Formula & Symmetry & Functional & Voigt–Reuss–Hill shear modulus [GPa] & E$_{VRH}$ [GPa] & Elastic stiffness coefficient c$_{11}$ [GPa] & Elastic stiffness coefficient c$_{12}$ [GPa] & Elastic stiffness coefficient c$_{13}$ [GPa] & Elastic stiffness coefficient c$_{33}$ [GPa] \\
\hline
MoSiSb & I4mm & PET-OMAD-S (machine-learned potential) & 82.65 & 209.0 & 254.0 & 106.8 & 95.94 & 226.7 \\